Calculations on Cd2Zn3S4Se(100) surface [Imm2] (t_film = 7.9 Å) with r2SCAN yield an ionisation energy of 6.12 eV.

With rVV10, we obtain for a chlorine-on-sulfur substitution (Cl_{S}) (4-fold site) in Sc3S4 [P-1] (1 out of 16) an average DOS within approximately ±0.4 eV of the Fermi level of 0.368 states/eV per atom.